| Formula | Space group | System | Method | Remark | Result |
|---|---|---|---|---|---|
| triclinic Mg₂B₂O₅ | - | F at the O position, 2i site at (0.27, 0.72, 0.51) | r2SCAN with HSE06 band edges | - | E(−1/+1) - E_VBM 4.83 eV; E_CBM - E(−1/+1) 2.35 eV |
| tetragonal GaAgGeS₄ | I-4 | Ga vacancy defect | HSE06 hybrid DFT | further charges may be stable | E(+1/+2) - E_VBM 0.40 eV; E_CBM - E(+1/+2) 2.67 eV; E(−1/+1) - E_VBM 1.18 eV; E_CBM - E(−1/+1) 1.89 eV; E(−3/−1) - E_VBM 2.02 eV; E_CBM - E(−3/−1) 1.05 eV |
| Ca₄Ir₀.₂₅Pd₀.₇₅O₆ | R-3c | random alloy | r2SCAN meta-GGA | - | average Ir–O bond length 2.03 Å; average Pd–O bond length 2.02 Å |
| TaVO5 | Pnma | neutral Ta vacancy, Ta-rich | r2SCAN meta-GGA | - | unrelaxed E_form 21.13 eV; change in total magnetization 1 μ_B |